Sc6Ir5Pt in Cmmm, neutral Sc_Ir (site 1 of 3), 36-atom host supercell, chemical potentials taken from the elemental phases | PET-OMAD-S (machine-learned potential) | defect formation energy 2.2 eV
ScRh3B4 in P63/m, neutral V_Rh, 32-atom host supercell, chemical potentials taken from the elemental phases | HSE06 (remark: doubtful: it includes the strain energy of another functional's geometry) | defect formation energy 4.2 eV
Zr4PtCu in P4/mmm, neutral V_Zr (14-fold site), 24-atom host supercell, chemical potentials taken from the elemental phases | r2SCAN | defect formation energy 3.2 eV
ScZn2 in P63/mmc, neutral Sc_Zn (12-fold site), Zn-rich limit, 36-atom supercell | SevenNet-l3i5 (machine-learned potential) | defect formation energy 1.5 eV
La12Y3In in P4/mmm, neutral V_La (site 3 of 5), 32-atom host supercell, chemical potentials taken from the elemental phases | PBEsol | defect formation energy 1.6 eV
ScPtZn in Cmcm, neutral Sc_Zn, 36-atom host supercell, chemical potentials taken from the elemental phases | r2SCAN | defect formation energy 0.1 eV
La3Pt2NiIn3 in P31m, neutral Ni_Pt, 27-atom host supercell, chemical potentials taken from the elemental phases | PET-OMat-S (machine-learned potential) | defect formation energy 1.7 eV
Ba3SiO in Imma, neutral V_O, 30-atom host supercell, chemical potentials taken from the elemental phases | PBEsol | defect formation energy 6.2 eV
Ba2LuBiO6 in C2/m, neutral V_O (4-fold site), 30-atom host supercell, chemical potentials taken from the elemental phases | SevenNet-0 (machine-learned potential) | defect formation energy 2.3 eV
TaNb3As2P2 in C2, neutral V_As (site 2 of 2), 32-atom host supercell, chemical potentials taken from the elemental phases | SevenNet-l3i5 (machine-learned potential) | defect formation energy 3.1 eV
Zr5TiN6 in P-3m1, neutral O interstitial, 36-atom cell, from the pure elements | r2SCAN | defect formation energy -0.7 eV
CdHgTe2 in Pm, neutral V_Cd (site 1 of 3), 24-atom host supercell, chemical potentials taken from the elemental phases | LAK (remark: doubtful: it includes the strain energy of another functional's geometry) | defect formation energy 2.3 eV